{"formula": "melt-quenched amorphous InGaZnO4 (quench rate 3 K/ps)", "case": "In atom (bonded to 6 O; 3.56 Å from the defect) at an O vacancy holding one H (charge +1; as H on metal; the missing O was bonded to 1 In, 1 Ga and 2 Zn; nearest metals Ga at 1.9 Å, Zn at 2.1 Å, Zn at 2.5 Å, In at 2.6 Å and Ga at 3.5 Å)", "xc": "HSE06 on r²SCAN geometries", "remark": "such values missed their lab check, which had only other elements; a learned potential made the glass", "¹¹⁵In NMR quadrupolar coupling parameter C_Q [MHz]": 102}
{"formula": "magnesium oxide", "sg": "No. 225", "case": "pair made of an interstitial hydrogen atom and the magnesium vacancy, energetically preferred configuration in each charge state", "xc": "DD-r²SCAN", "remark": "not checked against measurements", "lowest principal value of the force dipole tensor at defect charge q = -1, Fermi level at the top of the valence band (positive when it dilates the crystal) [eV]": 0.2, "middle principal elastic dipole moment at charge -1, Fermi level at VBM (sign convention: positive expands the crystal) [eV]": 4.0, "maximum eigenvalue of the elastic dipole tensor P_ij for q = -1 and E_F = E_VBM (positive = expansive) [eV]": 4.0}
{"formula": "aqueous cleavage of the Si-N bond of Si(NH2)2(OH)-NHSiH3 (a cluster model of silicon nitride) by acetic acid", "case": "with 3 extra explicit water molecules and 1 M etchant, via an associative route", "xc": "ωB97M-V/SMD//B3LYP-D4", "remark": "this method missed its lab check; probably overstates the barrier, as another protonated group would leave first; ωB97M-V's Si-N barriers are far below those from measured etch rates", "ΔE‡_elec(gas) contribution to ΔG‡ (25 °C) [kJ/mol]": 51.5, "solvation contribution to the Gibbs free energy of activation (implicit solvent, 25 °C) [kJ/mol]": 5.4, "zero-point component ΔE_ZPE of the Gibbs activation energy at 25 °C [kJ/mol]": -7.9, "thermal enthalpy term in the activation free energy at 25 °C [kJ/mol]": -4.3, "ΔG‡ − ΔH‡ at 25 °C (entropic term, −TΔS‡) [kJ/mol]": 13.0}
{"formula": "thermal ALD of TaSi2 on Si-terminated TaSi2(10-12) from Ta(CH3)3Cl2, then Si3H8", "case": "doses: 10 Pa for 2 s then 100 Pa for 10 s, with 5 s purges", "xc": "a mean-field microkinetic model on rev-vdW-DF2 (worse than guessing on published processes)", "remark": "this model missed its lab check; the model has no sink for the precursor's carbon, so any that stays limits growth; saturation is unsure, as dense layers rebuild the surface; no growth of TaSi2, with solid C favoured; that may be false, as this functional puts deposition too far uphill; not yet steady", "net per-cycle Si growth at 400 °C [atoms/nm²]": 0.00, "net per-cycle Ta growth at 400 °C [atoms/nm²]": 0.00}
{"formula": "interstitial O near the Si(001)/Si4O5N2 interface", "case": "1.0 Å into the Si from interface 2, bonded to 2 Si at charge 0, Fermi level at the VBM of Si, against O2 molecules", "xc": "HSE", "remark": "one site in one model; not checked against measurements", "formation energy (q = 0) [eV]": -4.00}
{"formula": "a bilayer of α-In2Se3 (fourfold side up) on α-In2Se3 (fourfold side down) in AbBcA BaCcB stacking", "case": "at +1% biaxial strain, sites lettered from the bottom, anions in capitals", "xc": "rev-vdW-DF2", "remark": "not checked against measurements", "electrostatic potential offset between vacuum plateaus (top minus bottom) [mV]": 33.4, "rigid-layer shear mode frequency [1/cm]": 13.3, "interlayer breathing mode of rigid layers [1/cm]": 22.3, "interlayer electrostatic potential difference (top minus bottom, averaged over each layer's atoms) [mV]": 34.0}
{"formula": "Hf(C5H5)3 in solid form", "case": "molecular crystal in the P63/m structure, primitive cell of 2 formula units", "xc": "rev-vdW-DF2", "Hf-C bond length (avg.) [Å]": 2.555, "shortest intermolecular C···H distance [Å]": 2.70, "nearest H–H distance between neighbouring molecules [Å]": 2.34, "nearest C–C distance between neighbouring molecules [Å]": 3.54}
{"formula": "zinc-blende GaAs", "sg": "F-43m", "case": "Si on As's site next to a vacancy of As, charge 0", "xc": "r²SCAN", "remark": "such values missed their lab check, which had only other elements; one k-point can split like atoms by about 0.3 eV", "initial-state Ga 2p core-level binding energy shift relative to the pristine crystal for an atom 1.6 Å from the defect center [eV]": 0.12, "initial-state Ga 2p core-level binding energy shift relative to the pristine crystal for an atom 3.0 Å from the defect center [eV]": 0.45, "initial-state Ga 2p core-level binding-energy shift relative to the perfect crystal (single atom 3.1 Å from the defect center, lower value of the 2 inequivalent sites at that distance) [eV]": -0.49, "initial-state chemical shift of the gallium 2p binding energy, referenced to the perfect lattice, for the atom with the higher value of 2 distinct kinds lying 3.1 Å from the centre of the defect [eV]": -0.39, "initial-state Ga 2p core-level binding energy shift relative to the pristine crystal for an atom 3.5 Å from the defect center [eV]": 0.70, "initial-state Ga 2p core-level binding energy shift relative to the pristine crystal for an atom 3.8 Å from the defect center [eV]": 0.45}
{"formula": "excess Li atom in non-crystalline InGaZnO4", "case": "ε_F = E_g/2, referenced to the VBM", "xc": "r²SCAN", "remark": "not checked against measurements; a learned potential made the glass", "energetically favored charge state [e]": 1}
{"formula": "hydroxyl-terminated cubic bixbyite In2O3(111) carrying 3.4 bridging OH groups per nm², after 1.1 OH groups per nm² were each replaced by one Br", "case": "reaction OH(surface) + HBr(g) → Br(surface) + H2O(g), 1.78 nm² surface cell", "xc": "rev-vdW-DF2//r²SCAN+rVV10", "remark": "not checked against measurements", "coverage-averaged reaction energy, 0 → this coverage [eV]": -1.15, "ΔE_r averaged over the coverage interval starting at 0.6 nm⁻² and ending at this coverage [eV]": -1.14}
{"formula": "rutile tin dioxide", "case": "substitutional scandium impurity at the tin site, each chemical potential set to the energy per atom of the pure element", "xc": "rev-vdW-DF2 with HSE06 band edges", "remark": "not checked against measurements", "defect formation energy at mid-gap [eV]": -3.08, "preferred defect charge q with the electron chemical potential at mid-gap [e]": -1}
{"formula": "reaction Ti(CH3)2Cp2* → Ti(CH3)2(Cp)* + (Cp)* on Al-terminated Al3Ti(110)", "xc": "RPBE//rev-vdW-DF2", "remark": "this method puts whole depositions too far uphill", "reaction energy with each species adsorbed separately [eV]": 0.11}
{"formula": "β-ZrF4(100) with one added ZrF4 unit", "case": "reaction Zr* + 4 F* + PMe3(g) → ZrF4(PMe3)(g) at the added Zr atom (originally bonded to 6 F), 1.54 nm² cell", "xc": "rev-vdW-DF2//r²SCAN+rVV10", "remark": "not checked against measurements", "overall reaction energy per removed atom [eV]": 0.55}
{"formula": "amorphous 2:1:2 indium-gallium-zinc oxide", "case": "O atom (bonded to 2 In and 2 Zn; 3.20 Å from the defect) at an O vacancy (charge +2; the missing O was bonded to 2 Ga and 1 Zn; nearest metals Zn at 2.1 Å, Ga at 2.3 Å, Ga at 2.8 Å, Zn at 3.1 Å and In at 3.1 Å)", "xc": "r²SCAN", "remark": "not checked against measurements; a learned potential made the glass; without the cell's charged background, about 0.2 eV higher per unit of positive charge; with the core hole its sign may differ", "initial-state O 1s core-level shift (CLS) from the mean O binding energy in the defect-free film [eV]": 0.19, "initial-state O 1s core-level binding energy shift relative to the same atom in the defect-free structure [eV]": -0.15}
{"formula": "Cu", "sg": "Fm-3m", "case": "free-standing 1.45 nm thick (111) film, 7 atomic layers", "xc": "r²SCAN", "separation of atomic planes 1 and 2 from the top after relaxation [Å]": 2.048, "separation of atomic planes 2 and 3 from the top after relaxation [Å]": 2.063, "separation of atomic planes 3 and 4 from the top after relaxation [Å]": 2.068}
{"formula": "AuAl2", "sg": "Fm-3m", "case": "fluorite-type structure, in tension along [111], other stresses relaxed", "xc": "r²SCAN", "minimum eigenvalue of the acoustic tensor at 20% tensile strain [GPa]": 10.0}
{"formula": "Pca2_1 HfO2 (101) slab in vacuum (8 cation layers)", "case": "polar c axis, 1 O replaced by N on the positive surface and as many H⁺ adsorbed on the negative surface per 36 Å² cell", "xc": "r²SCAN+rVV10", "remark": "not checked against measurements", "mean bond length of N bound to 4 cations (inside the film) [Å]": 2.14, "mean Bader charge of N bound to 4 cations (inside the film) [e]": -1.65}
{"formula": "(0001) face of wurtzite-structure ZnO after hydroxylation, carrying 5.6 OH bridges per nm²", "case": "C atom (in C2H6GaO; bonded to 3 H and C) of the adsorbed product of the step O-GaEt2* + H2O → O-GaEt(OH)* + C2H6 (earlier: GaEt3 binds at O-H and loses Et as C2H6), adsorbed at an areal density of 0.92/nm²", "xc": "r²SCAN ΔSCF on r²SCAN+rVV10 geometries", "remark": "not checked against measurements; the slab has an unscreened polarization field; the product may have lower forms", "C 1s core-level shift (CLS) referenced to the C atom with 3 H and one C as neighbors in an isolated GaEt3 molecule [eV]": -1.79, "initial-state part of the C 1s shift (relative to C bonded to 3 H and C in gaseous GaEt3) [eV]": -0.93, "final-state (screening) part of the C 1s shift (relative to C bonded to 3 H and C in gaseous GaEt3) [eV]": -0.86}
{"formula": "the aqueous cleavage of the Ta-O bond of TaO(OH)2-OTaO(OH)2 (a cluster model of Ta2O5) by acid hydrolysis with H3O⁺", "case": "no further explicit waters, etchant at 1 mol/L, hydrolysis", "xc": "ωB97M-V/C-PCM//B3LYP-D4", "remark": "this method missed its lab check; includes the metal's uptake of water; the metal may hold too few waters; with so few waters the separated reactants lie too high, so the etchant seems too reactive; forms with a further bridge, which can be much lower, were left out", "reactant-complex free energy at 25 °C, referenced to the free reactants [kJ/mol]": -92.2, "ΔG(separated reactants → TS) at 25 °C for Ta–O rupture [kJ/mol]": -3.6, "G(product complex) − G(separated reactants) at 25 °C [kJ/mol]": 16.3}
{"formula": "zinc-blende aluminum phosphide", "case": "substitutional titanium impurity at the aluminum site, q = +1, defect density 1×10²⁰ cm⁻³, without phonon-carrier scattering", "xc": "PBEsol (partly with r²SCAN force constants) + T-matrix and Boltzmann transport", "remark": "the same calculation in r2SCAN missed its lab check on dopants that give free carriers; the defect's scattering is probably a little low", "decrease in the lattice contribution to the thermal conductivity at 300 K [%]": 42, "increase in inverse thermal conductivity at 300 K [m K/kW]": 8.8}
{"formula": "LiLaBi2", "sg": "P4/nmm", "case": "r2SCAN structure", "xc": "HSE", "remark": "without dispersion, so weakly bound layers or chains may lie too far apart", "(ρ₀λ)_a, constant mean free path [×10⁻¹⁶ Ω m²]": 22.1, "(ρ₀λ)_c, constant mean free path [×10⁻¹⁶ Ω m²]": 155, "resistivity-mean free path product ρλ in the constant-λ approximation (from the orientationally averaged conductivity) [×10⁻¹⁶ Ω m²]": 31.0}
{"formula": "amorphous MoO3 with 4.1 OH per nm² (a model of molybdenum's native oxide)", "case": "reaction O-H* + HfI4 → O-HfI3* + HI, 1.46 nm² cell, gas at 10 Pa", "xc": "transition-state theory on r²SCAN+rVV10", "remark": "this method missed its lab check on sticking probabilities; a structure isn't fully relaxed; includes a rearrangement of the surface; one patch of a glass that a learned potential made", "log10 of the site-normalized net reaction rate in s⁻¹ at 150 °C, with competing channels neglected": 4.0, "log10 of the site-normalized net reaction rate in s⁻¹ at 250 °C, with competing channels neglected": 3.9, "log10 of the site-normalized net reaction rate in s⁻¹ at 350 °C, with competing channels neglected": 3.9, "log10 of the site-normalized net reaction rate in s⁻¹ at 450 °C, with competing channels neglected": 3.8}
{"formula": "Si-terminated C54-TiSi2(111) with one Ti atom 4.7 Å below the surface replaced by Nb", "case": "unit cell with a < b < c", "xc": "r²SCAN+rVV10 on rescaled rev-vdW-DF2 geometries", "remark": "the same calculation in rev-vdW-DF2 missed its lab check on pure metals; the clean surface is partly reconstructed; run without spin, though it may be magnetic", "E_sub (Nb replacing Ti, solid Nb and Ti as references) [eV]": 0.03}
{"formula": "clean (0001) surface of ruthenium", "case": "surface Ru atom (bonded to 9 Ru, and to Mo of the adsorbate; level with the adsorbate-free surface's top heavy atom; one of 2 alike) beside intact adsorbed Mo(C6H6)2, adsorbed at an areal density of 0.99/nm²", "xc": "PBEsol ΔSCF on r²SCAN+rVV10 geometries", "remark": "its lab check passed, but had no case like this; partly dissociated, with a bond stretched by over 18%; at best metastable, as a reacted form is lower", "Ru 3d5/2 BE (vs. E_F, one-point calibration to experiment) [eV]": 279.70, "ruthenium 3d5/2 core-electron binding energy shift (ΔCEBE) from the same level in the substrate [eV]": -0.30}